Calculated properties

Calculations on substitutional O at the N site in an amorphous Al2O3 stack between TiN(001) electrodes (at interface 1 in the electrode's terminating plane, bound to 1 Al + 5 Ti, defect density 8.6×10¹³ per cm²) with r²SCAN (remark: one site in one model) yield a shortest bond length of the O atom, to Al of 1.82 Å and a net Bader charge of the O atom of -1.57 e.